DFT results

Within r²SCAN+rVV10, LiAlP2S6 [C2/c] (at 600 K) is found to have a κ_L ∥ a (within one 100 nm grain) of 2.3 W m⁻¹ K⁻¹, a κ_L along b in a single 100 nm grain of 2.5 W m⁻¹ K⁻¹ and a κ_L along c in a single 100 nm grain of 0.56 W m⁻¹ K⁻¹.